Simulation summary

* NiSi2 (space group Fm-3m), dissolved Co, rich limits set by the pure elements or spontaneous vacancies, ignoring other compounds: r2SCAN (remark: this method missed its lab check; this route is in doubt) Ni-rich equilibrium activation enthalpy of diffusion via V_Ni, with its most stable site as the zero of energy 5.84 eV, equilibrium activation energy Q for diffusion via Si vacancies in the Ni-rich limit, measured from its lowest-energy site 2.34 eV, equilibrium activation energy Q for diffusion via Ni vacancies in the Si-rich limit, measured from its lowest-energy site 5.50 eV, Si-rich equilibrium activation enthalpy of diffusion via V_Si, with its most stable site as the zero of energy 3.02 eV
* free-standing (101) slab of polar orthorhombic (Pca21) Hf0.5Zr0.5O2 with 8 cation layers, polar axis along c, alternating Hf/Zr layers, 1 OH⁻ added to the positive face and 1 H⁺ to the negative face per 1×2 cell (74 Å²): PBEsol on r²SCAN+rVV10 geometries (remark: not checked against measurements; includes the effect of the field from its faces' net charge; the bare film is only metastable) reaction energy ΔE per +/− charge pair deposited on the surfaces of the adsorbate-free slab, with H2O as reactant (negative if downhill) -3.327 eV
* clean monoclinic ZrO2(-111) surface, Cl atom (in Cl3Ge; bonded to Ge) of reacted GeCl4 (split into Cl3Ge (on O and Zr) and Cl (on Zr)), adsorbate coverage of 0.75 per nm²: r²SCAN on r²SCAN+rVV10 geometries (remark: other products may be lower) ground-state QTAIM charge of Cl -0.47 e, net Bader charge of the core-ionized chlorine atom, core-hole charge included 0.17 e, gain in QTAIM electron population of the adsorbate due to the core hole (exaggerates the charge transfer) 0.23
* amorphous InZnO_x (In/Zn = 5/1), In atom (bonded to 6 O; 3.39 Å from the defect) at interstitial H (charge -1; as H on metal; nearest metals In at 1.8 Å, In at 1.9 Å, In at 2.1 Å, Zn at 3.1 Å and In at 3.4 Å): HSE06 on r²SCAN geometries (remark: such values missed their lab check, which had only other elements; a learned potential made the glass; the structure isn't a minimum in HSE06; usually not the lowest form at this charge) ¹¹⁵In quadrupole coupling C_Q (eQV_zz/h) 185 MHz
* Ru(0001) with no preadsorbed species, band of the antisymmetric stretch of H bonded to B and Ru (the higher in wavenumber of 2 such; one mode per cell) at the reacting site after the step BH3 → BH2* + H*, computational cell 1.0 nm² in area: r²SCAN+rVV10 (remark: not checked against measurements; the product may have lower forms) IR intensity per cell with the field normal to the surface 1.7 km/mol
* the reaction CHCCHCHC* → CHCCH* + CHC* on N-terminated ε-TaN(10-11): RPBE//rev-vdW-DF2 (remark: the barrier may be far too high, as the path may not begin at the reactant's lowest pose) forward activation barrier from the adsorbed reactant 1.11 eV
* anatase-phase TiO2 in which 1 Sc and 1 P replace Ti atoms in a cell of 16 formula units, stress-free P1 structure, lowest-energy arrangement identified, parent anatase axes, a ≤ b: LDA (remark: not checked against measurements; the cell is polar, so this may be a frozen ferroelectric's response; includes local shifts around the defects) ionic dipole moment per unit volume from formal charges 8.3 μC cm⁻²
* Ga2O3 (amorphous), O atom (bonded to 3 Ga; 1.85 Å from the defect) at an O vacancy (charge +2; the missing O was bonded to 3 Ga; nearest metals Ga at 1.6 Å, Ga at 2.5 Å, Ga at 2.7 Å, Ga at 3.2 Å and Ga at 3.3 Å): LAK on r²SCAN geometries (remark: such values missed their lab check; a learned potential made the glass) ¹⁷O QCC (C_Q) 7.42 MHz